a-InGaZnO4 (cooling rate 270 K/ps), Ga atom (bonded to 4 O at 1.84 to 1.94 Å), pristine, quenched model 2
functional: HSE06 on r²SCAN geometries
remark: such values missed their lab check; a learned potential made the glass; the sign means little, as η is near 1
⁷¹Ga NMR quadrupolar coupling parameter C_Q: 29.3 MHz